Within r2SCAN+rVV10, the reaction As-Se + HCl → As-Cl + H-Se of one molecule with one As-Se bond in vitreous As2Se3 (pristine network before the molecule arrives, at one representative 2.42 Å bond from the attacked As in its AsSe3 unit to the leaving Se, which bridges 2 As at 100°) (remark: a learned potential made the glass) is found to have an attacked-As Bader charge of 0.51 e and a Bader effective charge of the departing Se atom of -0.33 e.